1. [Ga(H2PO4)(H2O)5]²⁺ + H2PO4⁻ = [Ga(H2PO4)2(H2O)4]⁺ + H2O (aqueous), ligand, in any protonation state: phosphate: PBE0-D3(BJ)/SMD//B3LYP-D4 with 12 explicit outer waters (remark: the same calculation in ωB97M-V/SMD missed its lab check; the method's mean absolute error on like measurements is 2.2 log units) log K for binding at 25 °C -0.6
2. homonuclear pair of neutral bromine atoms in isolation, lowest-energy electronic state found: scalar-relativistic r2SCAN splitting between the two lowest-energy electron configurations found (R = 0.3 Å) 0.86 eV, splitting between the two lowest-energy electron configurations found (R = 0.35 Å) 0.86 eV, splitting between the two lowest-energy electron configurations found (R = 0.4 Å) 0.18 eV, splitting between the two lowest-energy electron configurations found (R = 0.5 Å) 0.89 eV, splitting between the two lowest-energy electron configurations found (R = 0.6 Å) 0.85 eV, splitting between the two lowest-energy electron configurations found (R = 0.7 Å) 0.64 eV